{"formula": "solid Zr(iPr-amd)2Cl2", "case": "crystal of discrete molecules packed in P21/c, 8 f.u. in the primitive cell", "xc": "r²SCAN+rVV10//rev-vdW-DF2", "remark": "the same calculation in rev-vdW-DF2 missed its lab check on differences between like compounds", "static energy of sublimation ΔE_sub, phonons and molecular vibrations excluded [kJ/mol]": 143.6, "estimated sublimation enthalpy ΔH_sub at 298 K (static ΔE_sub − 2RT) [kJ/mol]": 138.6}